Simulation summary

| Compound | Symmetry | Theory | Volume [Å³ per atom] |
|---|---|---|---|
| ZrVC2 | P4/mmm | PBEsol | 10.8 |